First-principles data

LiMgPdSn-type VFeCoSi was studied in SevenNet-l3i5 (machine-learned potential) (remark: without LO-TO splitting), where its ω_max(Γ) equals 285 1/cm.